CaAcAsTe in R3m; r²SCAN+rVV10; main component Vzz of the EFG tensor at As: 1.36 ×10²¹ V/m²; quadrupole asymmetry parameter for arsenic: 0.00; As NQCC (absolute value): 10.3 MHz; highest As NQR frequency: 5.13 MHz; main component Vzz of the EFG tensor at Te: 0.72 ×10²¹ V/m²; quadrupole asymmetry parameter for tellurium: 0.00